Simulation summary

crystal & case & theory & remark & result \\
\hline
reaction Ni(iPr-amd)2* → Ni(iPr-amd)* + iPr-amd* on Al/Ni-terminated NiAl(110) precovered with 8.5 H per nm² & 1.64 nm² cell, iPr-amd: N,N'-diisopropylacetamidinate & harmonic transition-state theory on RPBE//rev-vdW-DF2 & the barrier may be far too high, as the path may not begin at the reactant's lowest pose; the surface itself rearranges; any barrier to entering the layer is left out; DFT didn't follow the whole path; may be too fast, as any rise to the separated fragments isn't counted & log10 of the reaction probability per collision from the gas (300 °C, if the layer doesn't block it) -27.6 \\
decomposition of surface-bound BH$_3$ to surface-bound BH$_2$ and H on Mo(321) with 3.6 coadsorbed N(CH$_3$)$_2$ per nm² & supercell area of 1.11 nm² & harmonic transition-state theory on optB88-vdW//rev-vdW-DF2 & the same calculation in rev-vdW-DF2 missed its lab check on clean surfaces' barriers; any barrier to entering the layer is left out & log10 of the reaction probability per collision from the gas (300 °C, if the layer doesn't block it) 0.0 \\
reaction Rh(EtCp)(cod)* → Rh(cyclo[C(CHCH3)CHCHCHCH])(cod)* + H* on Rh(211) precovered with 11.2 H per nm² & 1.78 nm² cell, cod: 1,5-cyclooctadiene & harmonic transition-state theory on RPBE//rev-vdW-DF2 & may be too fast, as any rise to the separated fragments isn't counted & log10 of the reaction probability per collision from the gas (300 °C, if the layer doesn't block it) -22.0 \\
(CH$_3$)$_3$CNH$_2$* → CH$_3$C(CH$_2$)(CH$_3$)NH$_2$* + H* on EtCp-precovered Ir(111) (1.9 EtCp/nm²) & supercell area of 1.61 nm² & harmonic transition-state theory on rev-vdW-DF2 & this method missed its lab check on clean surfaces' barriers; any barrier to entering the layer is left out; may be too fast, as any rise to the separated fragments isn't counted & log10 of the reaction probability per collision from the gas (300 °C, if the layer doesn't block it) -1.4 \\
reaction Ru(CH2CHCHCH2)(PhEt)* → Ru(cyclo[C(CHCH3)CHCHCHCHCH])(CH2CHCHCH2)* + H* on Ru(0001) precovered with 5.0 O per nm² & 1.59 nm² cell, PhEt: ethylbenzene & harmonic transition-state theory on rev-vdW-DF2 & this method missed its lab check on clean surfaces' barriers; may be too fast, as any rise to the separated fragments isn't counted & log10 of the reaction probability per collision from the gas (300 °C, if the layer doesn't block it) 0.0 \\
reaction SiH3N(CH3)2* → N(CH3)2* + SiH3* on Si-terminated C54-TiSi2(111) precovered with 3.9 (Cp) per nm² & supercell area of 1.82 nm² & harmonic transition-state theory on rev-vdW-DF2 & this method missed its lab check on clean surfaces' barriers; the layer has a lower arrangement that the search missed; the surface itself rearranges; the layer rearranges into a higher form than its reference, and a lower one may exist; getting through the layer probably has a higher barrier; may be too fast, as any rise to the separated fragments isn't counted & log10 of the reaction probability per collision from the gas (300 °C, if the layer doesn't block it) -12.5 \\
reaction CO* → C* + O* on Si-terminated Mo3Si(110) precovered with 3.0 CO per nm² & supercell area of 1.35 nm² & harmonic transition-state theory on optB88-vdW//rev-vdW-DF2 & the same calculation in rev-vdW-DF2 missed its lab check on clean surfaces' barriers; any barrier to entering the layer is left out & log10 of the reaction probability per collision from the gas (300 °C, if the layer doesn't block it) -6.2 \\
the reaction SiH3N(CH3)2* → SiH2N(CH3)2* + H* on Si-terminated CoSi2(111) precovered with 9.0 Cl per nm² & 1.12 nm² cell & harmonic transition-state theory on RPBE//rev-vdW-DF2 & the surface itself rearranges; the layer rearranges into a higher form than its reference, and a lower one may exist; may include a further rebuilding of the surface; may be too fast, as any rise to the separated fragments isn't counted & log10 of the reaction probability per collision from the gas (300 °C, if the layer doesn't block it) -22.9 \\
SiHCl$_3$* → SiHCl$_2$* + Cl* on Co/Si-terminated CoSi(100) with 8.5 Cl/nm² preadsorbed & supercell area of 1.17 nm² & harmonic transition-state theory on r²SCAN+rVV10//rev-vdW-DF2 & the same calculation in rev-vdW-DF2 missed its lab check on clean surfaces' barriers; the saddle has no imaginary mode on a rigid slab; the layer rearranges into a higher form than its reference, and a lower one may exist; any barrier to entering the layer is left out; the slab's lower magnetic state isn't used & log10 of the reaction probability per collision from the gas (300 °C, if the layer doesn't block it) -25.0 \\
the reaction NiCp(NO)* → Ni(NO)* + (Cp)* on Ni/Si-terminated NiSi(111) precovered with 2.6 Si per nm² & 1.16 nm² cell & harmonic transition-state theory on optB88-vdW//rev-vdW-DF2 & the same calculation in rev-vdW-DF2 missed its lab check on clean surfaces' barriers; the path may rise further; only an estimate, as no saddle converged; may be too fast, as any rise to the separated fragments isn't counted & log10 of the reaction probability per collision from the gas (300 °C) 0.0 \\